Q: What does r2SCAN+rVV10 give for the reaction Zr(HCOO)2* + F* + HCOOH(g) → Zr(HCOO)3* + HF(g) at a top Zr atom (originally bonded to already come out onto the surface, 6.4 Å from its site, and has 6 F) on ZrO₂(-111) (monoclinic, fluorinated surface, 18.0 F/nm²) (in a rebuilt form of the surface, 1.33 nm² cell) (remark: not checked against measurements; includes a rearrangement of the surface; the surface has many rebuilt forms, and lower ones may exist; the surface is metastable, as it has a lower form)?
A: The ligand uptake energy (negative = exothermic) is 0.03 eV.

Q: What does rev-vdW-DF2//r2SCAN+rVV10 give for the reaction In* + F* + Si(CH3)3(OCH3)(g) → In(OCH3)* + SiF(CH3)3(g) at a top In atom (originally bonded to 6 F) on InF₃(01-12) facet (1.17 nm² cell) (remark: not checked against measurements)?
A: The ligand uptake energy (negative = exothermic) is -0.43 eV.

Q: What does rev-vdW-DF2//r2SCAN+rVV10 give for the reaction ZnCl2* + PEt3(g) → ZnCl2(PEt3)* at a top Zn atom (originally bonded to 3 O) on ZnO(10-10) (wurtzite, P6_3mc, bare surface) (1.34 nm² cell) (remark: not checked against measurements; a state may be metastable)?
A: The ligand uptake energy (negative = exothermic) is -1.55 eV.

Task: estimate the RPBE//r2SCAN+rVV10 result for the reaction Hf(C2H5)* + Cl* + C2H6(g) → Hf(C2H5)2* + HCl(g) at a top Hf atom (originally bonded to 4 O and 3 Cl) on Cl-terminated m-HfO₂(-111) (9.2 Cl nm⁻²) (1.31 nm² cell) (remark: not checked against measurements; includes the strain of a crowded layer; may include a rearrangement of the surface).
Answer: ligand uptake energy (negative = exothermic) 2.11 eV

Task: estimate the r2SCAN+rVV10 result for the reaction Ru(CO)* + CO(g) → Ru(CO)2* at the added Ru atom (originally bonded to 3 Ru) on Ru(0001) slab with an adatom (1.57 nm² cell) (remark: not checked against measurements; a state may be metastable; its electronic state is in doubt).
Answer: ligand uptake energy (negative = exothermic) -1.89 eV

Q: What does HSE06-D3(BJ)//r2SCAN+rVV10 give for the reaction Ga* + F* + HI(g) → GaI* + HF(g) at a top Ga atom (originally bonded to 3 F and 2 O) on fluorinated β-Ga₂O₃ (010) surface with an F coverage of 11.6 nm⁻² (1.37 nm² cell) (remark: not checked against measurements; the surface is metastable, as it has a lower form)?
A: The ligand uptake energy (negative = exothermic) is -1.01 eV.

Q: What does r2SCAN+rVV10 give for the reaction Si* + F* + H(Me2amd)(g) → Si(Me2amd)* + HF(g) (Me2amd = N,N'-dimethylacetamidinate) at a top Si atom (originally bonded to 3 O and 1 F) on amorphous SiO₂ surface with an F coverage of 4.1 nm⁻² (1.45 nm² cell) (remark: not checked against measurements; a state may be metastable; one patch of a glass that a learned potential made)?
A: The ligand uptake energy (negative = exothermic) is 0.53 eV.

Q: What does rev-vdW-DF2//r2SCAN+rVV10 give for the reaction Ga* + F* + CH4(g) → Ga(CH3)* + HF(g) at a top Ga atom (originally bonded to 6 F) on GaF3(01-12) at its sixfold site (2.01 nm² cell) (remark: not checked against measurements; a state may be metastable)?
A: The ligand uptake energy (negative = exothermic) is 0.67 eV.

Task: estimate the rev-vdW-DF2//r2SCAN+rVV10 result for the reaction Ga(CH3)2* + F* + CH4(g) → Ga(CH3)3* + HF(g) at a top Ga atom (originally bonded to 3 N and 3 F) on GaN(0001), with three F for every four top Ga atoms (1.40 nm² cell) (remark: not checked against measurements; a state may be metastable; the polar slab has an unscreened field).
Answer: ligand uptake energy (negative = exothermic) 1.66 eV

Q: What does rev-vdW-DF2//r2SCAN+rVV10 give for the reaction AlCl* + F* + HCl(g) → AlCl2* + HF(g) at the added Al atom (originally bonded to 5 F) on alpha-AlF₃ (01-12) slab with one surplus AlF₃ formula unit on the surface (1.92 nm² cell) (remark: not checked against measurements; a state may be metastable)?
A: The ligand uptake energy (negative = exothermic) is 0.40 eV.

Q: What does RPBE//r2SCAN+rVV10 give for the reaction Sc(Me2amd)* + F* + H(Me2amd)(g) → Sc(Me2amd)2* + HF(g) (Me2amd = N,N'-dimethylacetamidinate) at a top Sc atom (originally bonded to 5 F) on five-coordinate site of ScF₃(100) (1.62 nm² cell) (remark: not checked against measurements; a state may be metastable; crowded by its periodic images)?
A: The ligand uptake energy (negative = exothermic) is 2.52 eV.

Q: What does HSE06-D3(BJ)//r2SCAN+rVV10 give for the reaction ZrCl* + F* + SiCl4(g) → ZrCl2* + SiFCl3(g) at a top Zr atom (originally bonded to 6 F) on β-ZrF4(-111) (1.80 nm² cell) (remark: not checked against measurements)?
A: The ligand uptake energy (negative = exothermic) is -0.08 eV.